SnIr2Te2S (space group P21) was studied in r2SCAN+rVV10, where its crystal density equals 10.67 g/cc, its energy relative to the most stable decomposition products equals -2 meV per atom and its atomization energy per atom equals 4.85 eV per atom.
Within r2SCAN+rVV10, Ca2CuSbTe (space group P63/mmc) is found to have a crystal density of 4.92 g/cc, an energy relative to the most stable decomposition products of 6 meV per atom and an atomization energy per atom of 4.01 eV per atom.
Mg4Zn3O7 (space group No. 173) was studied in DFT (r2SCAN), where its crystal density equals 4.07 g/cc, its energy relative to the most stable decomposition products equals 61 meV per atom and its atomization energy per atom equals 4.56 eV per atom.
Within DFT (r2SCAN), TiTa3Pt8 (space group No. 38) is found to have a crystal density of 18.66 g/cc, an energy relative to the most stable decomposition products of 0 meV per atom, an atomization energy per atom of 7.03 eV per atom and a N(EF) of 0.30 per eV per atom.
La4Zn2O (space group No. 139) was studied in DFT (r2SCAN), where its crystal density equals 6.18 g/cc, its energy relative to the most stable decomposition products equals 40 meV per atom, its atomization energy per atom equals 4.11 eV per atom and its N(EF) equals 0.41 per eV per atom.
Experiment gives MgB4 (Pnma) a density of 2.495 g/cm³ (pycnometry). MgB4 (space group No. 62) was studied in r2SCAN+rVV10, where its crystal density equals 2.53 g/cc, its energy relative to the most stable decomposition products equals -3 meV per atom and its atomization energy per atom equals 5.58 eV per atom.
Within DFT (LDA), Re2B (space group Fddd) is found to have a crystal density of 18.88 g/cc, an energy relative to the most stable decomposition products of 72 meV per atom and a N(EF) of 0.40 per eV per atom.
CaMgPd (space group No. 189) (treated as non-magnetic) was studied in DFT (r2SCAN), where its crystal density equals 4.24 g/cc, its atomization energy per atom equals 3.22 eV per atom and its N(EF) equals 0.347 per eV per atom.
Ac6N5F (space group No. 12) was studied in DFT-PBEsol, where its crystal density equals 9.90 g/cc, its energy relative to the most stable decomposition products equals -21 meV per atom and its N(EF) equals 0.23 per eV per atom.
Within DFT (r2SCAN), Mn2ZnB2 (space group Cmmm) is found to have a crystal density of 6.59 g/cc, an energy relative to the most stable decomposition products of 107 meV per atom, an atomization energy per atom of 4.33 eV per atom and a N(EF) of 0.27 per eV per atom.
Within DFT (r2SCAN), Ag6Al10B (space group No. 160) is found to have a crystal density of 5.73 g/cc, an energy relative to the most stable decomposition products of 76 meV per atom, an atomization energy per atom of 3.45 eV per atom and a N(EF) of 0.27 per eV per atom.
In2Bi (space group No. 194) was studied in r2SCAN+rVV10, where its crystal density equals 8.58 g/cc, its energy relative to the most stable decomposition products equals 48 meV per atom, its atomization energy per atom equals 2.59 eV per atom and its N(EF) equals 0.42 per eV per atom.